Computed values

reaction SiI* + H* → HI* + Si* on Si-terminated ZrSi2(021) (axes c < a < b) by harmonic transition-state theory on r2SCAN+rVV10//rev-vdW-DF2 (remark: the same calculation in rev-vdW-DF2 missed its lab check on barriers; a lower path, on which other bonds change too, may exist; only an estimate, as no saddle converged) → log10 of the forward rate constant in s⁻¹ (200 °C, per site at unit coverages) -5.2, log10 of the forward rate constant in s⁻¹ (300 °C, per site at unit coverages) -2.0, log10 of the forward rate constant in s⁻¹ (400 °C, per site at unit coverages) 0.3, log10 of the backward rate constant in s⁻¹ (300 °C, per site at unit coverages) 11.2
Pb at the Σ5 (210)[001] symmetric tilt grain boundary in fcc Cu, one solute atom per 0.86 nm² by RPBE (remark: the same calculation in r2SCAN missed its lab check) → segregation energy from a substitutional site in bulk Cu (negative if bound) (most stable site) -1.01 eV
clean Pt(111), C atom (in C9H9O3Ru; bonded to 2 H, C and Ru; C-C 1.44 Å, C-Ru 2.20 Å) of the adsorbed product of the step Ru(dmbd)(CO)3 → C9H9O3Ru* + H* (Ru(dmbd)(CO)3 dissociates at a C-H bond of one of the diene's methyls; dmbd = 2,3-dimethylbutadiene), adsorbed at an areal density of 0.94/nm² by r2SCAN ΔSCF on r2SCAN+rVV10 geometries (remark: its lab check passed, but had no case like this; the program warned about the relaxation's electronic state; the product may have lower forms) → core-level C 1s binding energy (from the Fermi level, calibrated to one measured line) 283.31 eV
hydroxylated α-Al2O3(0001), with 15.3 bridging OH per nm², band of the O-H stretch of OH bonded to two Al (the lower in wavenumber of 2 such; 2 modes per cell) at the reacting site before the step O-H* + Hf(MeCp)2Me(OMe) → O-Hf(MeCp)2(OMe)* + CH4, 1.4 nm² cell by r2SCAN+rVV10 (remark: such values missed their lab check in r2SCAN+rVV10) → harmonic wavenumber (intensity-weighted mean) 3806 cm-1, anharmonic wavenumber (Morse estimate) 3619 cm-1, harmonic wavenumber with D in place of H 2769 cm-1